DFT results

Within r2SCAN+rVV10, Ca2SnI3 in No. 164 is found to have an energy required to liberate iodine as a solid of 2.05 eV per I atom and a first-stage gravimetric iodine release capacity of 21.9 %.